{"compound": "Na2Mn3O7", "space_group": "P-1", "method": "the spin-polarised Bethe-Salpeter equation (on G0W0's levels from HSE06)", "energy of the lowest d-d exciton by the Bethe-Salpeter equation [eV]": 2.25}
{"compound": "Mg3VO4", "space_group": "Pm-3m", "method": "the spin-polarised Bethe-Salpeter equation (on G0W0's levels from HSE06)", "energy of the lowest d-d exciton by the Bethe-Salpeter equation [eV]": 1.47}